Simulation summary

Task: estimate the PBE+D3(BJ) result for ordered W0.75Mo0.25S2 (space group P-6m2) (-0.5% uniaxial strain along [1-100]).
Answer: lowest zone-centre optic mode frequency (negative when imaginary) 20.46 cm-1

Task: estimate the r²SCAN result for 2H-CSi (space group P63mc) (+1.5% biaxial strain in the (0001) plane, other dimensions held).
Answer: lowest zone-centre optic mode frequency (negative when imaginary) 270.0 cm-1